Simulation summary

According to DFT (PBEsol), the band of the bend of OH bonded to Si (the lower in wavenumber of 2 such; 2 modes per cell) at the reacting site before the step O-H* + O-HfCl3* → (O)2HfCl2* + HCl (earlier: HfCl4 binds at O-H and loses Cl as HCl) on amorphous SiO2 surface model (OH coverage = 4.1 nm⁻²) (1.5 nm² supercell) (remark: such values missed their lab check in r2SCAN+rVV10; one small patch, and a learned potential made the glass) has an intensity-weighted harmonic frequency ΣI_iω_i/ΣI_i of 871 cm⁻¹.